Calculated properties

According to DFT-r2SCAN, Mg3CdO4 [Pmmm] (+1.5% uniaxial strain along [100]) has an a-axis lattice constant of 3.106 angstrom, a b lattice parameter of 4.359 angstrom, a c-axis length of 6.198 angstrom, a crystal density of 4.934 g/cm^3, an average nearest-neighbor distance of 2.131 angstrom and a minimum distance from Mg to its nearest neighbors of 2.082 angstrom.

At the DFT-r2SCAN level, CaAg2In [Fm-3m] shows an a-axis lattice constant of 7.003 angstrom, a crystal density of 7.168 g/cm^3, an average nearest-neighbor distance of 3.032 angstrom, a minimum distance from Ag to its nearest neighbors of 3.032 angstrom and a longest center-to-vertex distance in the Ag coordination polyhedron of 3.032 angstrom.